Calculated properties

Compound & Symmetry & System & Theory & Remark & Result \\
\hline
surface reaction (CH₃)₂NNH₂* → CH₃N(CH₂)NH₂* + H* over Ru(0001) in the presence of 2.5 adsorbed acac groups per nm² & - & 1.59 nm² cell, acac: acetylacetonate & r2SCAN+rVV10//rev-vdW-DF2 & the same calculation in rev-vdW-DF2 missed its lab check on clean surfaces' barriers; the clean surface's cell may differ in width & E_TS(covered) − E_TS(clean), both relative to the gas phase 0.66 eV \\
Si(111) with singly terminated top-layer atoms (7.8 per nm² carrying F instead of Cl, any others keeping Cl) & - & recoil ejection of F from the surface, 6.741 eV F recoil perpendicular to and away from the surface, outermost site, 1 F–Si surface bond, cell area 1.15 nm², 0 K, one run & r2SCAN molecular dynamics & - & atomic-sphere magnetic moment of the F at t = 6.85 fs 0.00 μ_B; atomic-sphere magnetic moment of the F at t = 15.34 fs 0.00 μ_B; atomic-sphere magnetic moment of the F at t = 26.68 fs 0.41 μ_B; atomic-sphere magnetic moment of the F at t = 39.22 fs 0.55 μ_B; atomic-sphere magnetic moment of the F at t = 58.15 fs 0.58 μ_B \\
low quartz (SiO₂) & - & Sn-on-Si substitution paired with Cu in an interstitial position, charge +2, spin 1/2, about C1 symmetry, nucleus: Cu with 4 O at 1.87 to 2.22 Å, part of the defect and with the most spin & r2SCAN on HSE06 geometries & transition-metal guests' couplings missed their lab check; the orbital term is left out, and may be large & axial hyperfine parameter b of copper-63 (A∥ = a_iso + 2b) 253 MHz \\
substitutional Cu_Ni at the coincidence boundary between NiAl (110) and two graphene sheets & - & solute coverage of one atom per 1.04 nm², surface unit cells matched 9:20, relative rotation 30°, 0.8% and -1.2% strain on graphene & r2SCAN+rVV10 & not checked against measurements; an idealized interface, with no sites tried inside the graphene & E_seg^FS, substitutional solute from bulk NiAl to the NiAl fracture surface (negative = bound) -0.38 eV \\
amorphous indium zinc oxide with an atomic In:Zn ratio of 1:3 & - & Zn atom (bonded to 4 O at 1.94 to 2.15 Å), melt-quench model no. 7, without defects & HSE06 on r2SCAN geometries & such values missed their lab check; a learned potential made the glass; the sign means little, as η is near 1 & ⁶⁷Zn NQCC (C_Q) -13.9 MHz \\
protonolysis reaction SiI(OCH₃)₃(g) + HI(g) → SiI₂(OCH₃)₂(g) + CH₃OH(g) & - & - & PBE0-D3(BJ)//ωB97X-D3(BJ) & the same calculation in ωB97M-V missed its lab check on activation energies & enthalpy of activation at 298 K (singlet pathway, from separated reactants) 69.2 kJ mol⁻¹ \\
amorphous In-Ga-Zn oxide (In:Ga:Zn = 3:2:1) & - & 23 O atoms (those within 4 Å of the defect) at an O vacancy holding two H (charge 0; as two H on metals; the missing O was bonded to 2 In, 1 Ga and 1 Zn; nearest metals Zn at 1.7 Å, Ga at 2.0 Å, In at 2.8 Å, In at 2.8 Å and In at 3.2 Å) & DFT (r2SCAN) & not checked against measurements; a learned potential made the glass; includes a lasting rearrangement of the glass & mean initial-state O 1s core-level shift (CLS) in binding energy vs. the same atoms without the defect 0.01 eV \\
formation of NiCl* and Cl* from NiCl₂* on the Ni/Si-terminated NiSi(111) slab with I preadsorbed at an areal density of 5.2 nm⁻² & - & slab cell with a surface area of 1.16 nm² & harmonic transition-state theory on RPBE//rev-vdW-DF2 & the layer rearranges into a higher form than its reference, and a lower one may exist; it may split as it lands; the barrier may be too high, as the path starts above the reactants' lowest state; the saddle has no imaginary mode on a rigid slab; the saddle is mainly another motion than the bond's breaking & lg(k_fwd/s⁻¹) at 200 °C 8.5; lg(k_fwd/s⁻¹) at 300 °C 9.2; lg(k_fwd/s⁻¹) at 400 °C 9.8 \\
Si4O5N2 on Si(001) & - & Si dangling bond (backed by three Si, a centre of the Pb family) near the interface, 0.9 Å into the Si from interface 1, total charge +1, reaction: Si-H → bare Si + H on a nearby anion & hybrid DFT (HSE06) & one path at one site in one model; this method missed its lab check & final-state energy relative to the neutral passivated site and a hole at the Si valence-band maximum 1.25 eV \\
WN & Pm3̄m, No. 221 & Y-on-W substitution & DFT (r2SCAN) & - & Bader charge on Y 1.73 e; μ(Y) 0 μ_B; trace of the relaxation volume tensor 9.0 Å³; d_min(Y-N) 2.20 Å \\
gas-phase dissociative ionization e⁻ + PMe2(SMe) → PMe2 + SMe⁺ (rearranged) + 2 e⁻ & - & - & B2GP-PLYP-D3(BJ)//ωB97X-D3(BJ) & not checked against measurements & 0 K thermochemical limit for the reaction 10.70 eV \\
α-quartz GeO₂ & - & Al-on-Ge substitution paired with an O vacancy, charge 0, spin 1/2, about C1 symmetry, nucleus: O with 2 Ge at 1.74 Å, 4.43 Å from the atom with the most spin & r2SCAN on HSE06 geometries & in a test radical the isotropic part was over 25% off the all-electron value & isotropic part of the ¹⁷O hyperfine tensor -9.24 MHz; ¹⁷O dipolar hyperfine coupling T (A∥ = a_iso + 2T) -1.18 MHz \\
the gas-phase protolysis WBr5 + HI → WBr4I + HBr & - & - & ωB97X-D3(BJ) & - & entropy change of the reaction at 298 K and 1 bar 0.3 J/(mol K); zero-point vibrational energy contribution to the heat of reaction 1.0 kJ mol⁻¹ \\
a-InGaZnO₄ at a low density of 5.53 g/cm³ & - & mean spectrum of 8 random O atoms, defect-free, melt-quenched sample 7, broadened by 1 eV, energy scale aligned to the experimental peak of ZnO & r2SCAN with a full core hole & not checked against measurements; a learned potential made the glass & absorption cross-section at the only O K-edge peak 0.99 Mb \\
Sn substituting for Cu at the Σ5 (310)[001] symmetric tilt grain boundary in θ-CuAl2 & - & 2.2 solute atoms/nm² & LAK + Landauer transport & the same calculation in r2SCAN missed its lab check on pure metals' clean boundaries; may include another fault beside the boundary; the solute changed the boundary's structure; may not be converged & excess specific resistance relative to the clean boundary 0.157 fΩ m²; ASR (area-specific resistance) 0.681 fΩ m²; mean probability of electron backscattering at the interface 38.2 %; specific Landauer conductance (per unit area) 0.5612 ×10¹⁵ S/m² \\
reaction Al(CH₃CH(CH₂)CH₃)3* → Al(CH₃CH(CH₂)CH₃)2* + CH₃CH(CH₂)CH₃* on Al-terminated RuAl(100) precovered with 3.7 Cl per nm² & - & slab cell with a surface area of 1.61 nm² & optB88-vdW//rev-vdW-DF2 & the same calculation in rev-vdW-DF2 missed its lab check on clean surfaces' barriers & activation energy (E_a) relative to the adsorbed reactant state 0.69 eV; apparent activation energy relative to the gas-phase reactant -1.51 eV; E_TS(covered) − E_TS(clean), both relative to the gas phase -0.35 eV \\
splitting of Ir(CH₂CHCH)(CO)₃* into co-products Ir(CO)₃* and CH₂CHCH* on the (211) face of iridium & - & - & rev-vdW-DF2 & this method missed its lab check & activation energy (E_a) relative to the adsorbed reactant state 0.24 eV \\
elementary step CHCHCHCHCHCH* + * → CHCHCHCHCCH* + H* on W(110) & - & - & rev-vdW-DF2 & - & stretched C-H bond length in the TS geometry (bond breaking) 1.41 Å; ν_imag of the transition state (magnitude, slab frozen) 613 cm-1; net Bader charge of the adsorbate at the transition state -2.27 e; ΔE_ZPE‡ for the forward reaction -0.09 eV \\
SiH₂Cl₂ adsorbed on Si-terminated TaSi₂(101̄2) precovered with 6.5 I per nm² & - & slab cell with a surface area of 1.53 nm² & r2SCAN+rVV10//rev-vdW-DF2 & the same calculation in rev-vdW-DF2 missed its lab check on clean surfaces; the surface itself rearranges; an adsorbed state may be short-lived; it may split as it lands; the search may have missed a lower arrangement of the layer & ΔE_ads (negative for stable adsorption) -0.41 eV \\
ordered Ga₀.₈₇₅Al₀.₁₂₅As & F4̄3m, No. 216 & Ba-on-Ga substitution, ordered alloy, 24g site, CN = 4 (As), mean bond 2.46 Å & hybrid DFT (HSE06) & - & nearest-neighbor Ba-As distance (charge state +1) 2.90 Å; distance of the Ba atom from the lattice site, charge +1 1.15 Å; nearest-neighbor Ba-As distance (charge state 0) 2.93 Å; distance of the Ba atom from the lattice site, charge 0 0.99 Å; nearest-neighbor Ba-As distance (charge state -1) 2.95 Å; distance of the Ba atom from the lattice site, charge -1 0.91 Å \\
Zr interface diffusion at the Cu(111) ∥ Ti(0001) CSL interface & - & heterointerface cell of 4:3 surface cells at 30°, Ti lattice strained to fit by -0.6% and -0.6% & RPBE & the same calculation in r2SCAN missed its lab check; an idealized interface; may depend on the cell's width & activation energy for migration of the Zr–vacancy pair on Cu sites along [1̄01] 0.71 eV; activation energy for migration of the Zr–vacancy pair on Cu sites along [12̄1] 0.71 eV; E_m of the Zr interstitial/interstitialcy along [1̄01] 1.35 eV; E_m of the Zr interstitial/interstitialcy along [12̄1] 1.35 eV \\
amorphous HfO₂ film on a monolayer of WSe₂ & - & O atom (bonded to 3 Hf at 2.02 to 2.11 Å; 2.7 Å from the defect's centre; 4.5 Å into the amorphous HfO2 from the other interface) at interstitial H (charge +1; 6.7 Å into the amorphous HfO2 from the interface) in a stack & HSE06 on HSE06+D3(BJ) geometries & one small model of the interface; includes a wider rearrangement of the stack & oxygen partial atomic charge (IAO scheme, ground state) -0.77 e \\
amorphous gallium zinc oxide with an atomic Ga:Zn ratio of 1:2 & - & O atom (bonded to 1 Ga and 3 Zn; 3.93 Å from the defect) at an O vacancy with one H 2.8 Å away (charge -1; as H on metal; the missing O was bonded to 3 Ga; the metals nearest to the vacant site are Ga at 1.5 Å, Ga at 1.6 Å, Ga at 2.5 Å, Zn at 3.3 Å and Zn at 3.7 Å) & DFT (r2SCAN) & such values missed their lab check; a learned potential made the glass; metals trap two of the electrons, and in HSE06 such forms are almost never as stable as charge +1 & NQCC C_Q for ¹⁷O -2.41 MHz; quadrupole asymmetry parameter η 0.56 \\
hydroxylated hexagonal La2O3(0001), with 10.0 OH per nm² & - & Al atom (in C3H7AlO; bonded to O, and to 3 O of the surface) of the adsorbed product of the step O-H* + O-AlMe(OiPr)* → (O)2Al(OiPr)* + CH4 (earlier: AlMe2(OiPr) monomer binds at O-H and loses Me as CH4), coverage 0.83 per nm² & r2SCAN ΔSCF on r2SCAN+rVV10 geometries & not checked against measurements; one of several forms of this termination; the surface is metastable, as it has a lower form; the product may have lower forms & initial-state part of the Al 2p3/2 shift (relative to Al bonded to O and 2 C in gaseous AlMe2(OiPr)) -1.68 eV \\
cleavage of HCO* into CH* + O* on a δ-Ni₂Si(100) slab (cell axes b < a < c) terminated by Ni and pre-covered by 15.3 Si per nm² & - & slab cell with a surface area of 1.05 nm² & optB88-vdW//rev-vdW-DF2 & the same calculation in rev-vdW-DF2 missed its lab check on clean surfaces' barriers & activation energy (E_a) relative to the adsorbed reactant state 0.60 eV; activation barrier for the back reaction starting from separately adsorbed products 2.60 eV; E_TS(covered) − E_TS(clean), both relative to the gas phase -0.98 eV \\
O_N-doped cubic BN (F-43m) at 6.25% N-site occupancy (5.3×10^21 cm^-3) & - & neutral dopants on a regular lattice, r2SCAN cell of the dopant-free crystal, SOC off & TASK on r2SCAN geometries & not checked against measurements & dopant-induced VB edge shift (host-core reference) -0.253 eV; remaining spectral weight at the top of the valence band 97 %; O character of the VBM 3.7 %; change in CBM energy due to doping, with the host atom cores as reference -0.227 eV; Bloch spectral weight of the CB edge 98 %; O-projected weight of the conduction-band edge 3.1 % \\
decomposition of NbF₅* to NbF₄* + F* over silicon-terminated NbSi₂(101̄2) with preadsorbed iodine (5.2 atoms/nm²) & - & slab cell with a surface area of 1.53 nm² & r2SCAN+rVV10//rev-vdW-DF2 & the same calculation in rev-vdW-DF2 missed its lab check on clean surfaces' barriers; any barrier to entering the layer is left out; the saddle is mainly another motion than the bond's breaking & apparent activation energy relative to the gas-phase reactant -0.26 eV \\
stibnite Sb₂S₃ & - & W-on-Sb substitution, Wyckoff 4c, CN = 5 (S), d_avg = 2.70 Å & hybrid DFT (HSE06) & the carriers may be the host's own & lower limit of the stable charge states -2 e \\
amorphous gallium zinc oxide with an atomic Ga:Zn ratio of 5:1 & - & Ga atom (with a share of the trapped electrons; neighbours O at 1.84, 1.89 and 1.92 Å; nearest metal Ga at 2.38 Å; 2.28 Å from the defect) at interstitial H (charge -1; as a hydroxyl; nearest metals Ga at 2.3 Å, Ga at 2.4 Å, Ga at 2.6 Å, Ga at 2.7 Å and Zn at 3.1 Å) & DFT (r2SCAN) & a learned potential made the glass; metals trap two of the electrons & sphere-projected s population difference for the same atom (defective minus defect-free) 0.12 \\
monoclinic ZrO2 & P21/c & Cl on O's site next to Mg on Zr's site, charge 0, spin 1/2, on the O site with 3 Zr at a mean 2.09 Å, about C1 symmetry, nucleus: Zr with 7 O at 2.05 to 2.33 Å, 2.15 Å from the atom with the most spin & hybrid DFT (HSE06) & this charge is never the stable one; the isotropic part is numerically unsure by about 3 MHz; the isotropic part lacks core polarization & ⁹¹Zr principal hyperfine coupling constant of smallest magnitude 9.86 MHz; intermediate-magnitude principal value of the ⁹¹Zr hyperfine tensor 10.5 MHz; largest-magnitude principal value of the ⁹¹Zr hyperfine tensor 11.8 MHz \\
splitting of surface-bound ScBr₃ into surface-bound ScBr₂ and Br on the Al/Sc-terminated (111) face of Al₃Sc already carrying 5.2 C₂H₅ adsorbates per square nanometer & - & slab cell with a surface area of 1.16 nm² & rev-vdW-DF2 & this method missed its lab check on clean surfaces' barriers; the layer rearranges into a higher form than its reference, and a lower one may exist; getting through the layer probably has a higher barrier; it binds differently on the clean surface & E_TS(covered) − E_TS(clean), both relative to the gas phase 1.95 eV \\
ordered Mg₀.₁₂₅Zn₀.₈₇₅Se & F4̄3m, No. 216 & W in an interstitial position, ordered alloy & DFT (r2SCAN) & - & tungsten Bader net charge at a total defect charge of +3 1.17 e; tungsten Bader net charge at a total defect charge of +2 0.92 e; tungsten Bader net charge at a total defect charge of +1 0.69 e; tungsten Bader net charge at a total defect charge of 0 0.43 e \\